* (210)-oriented Ta₃TiSi₂ surface in #11: r²SCAN work function Φ 4.45 eV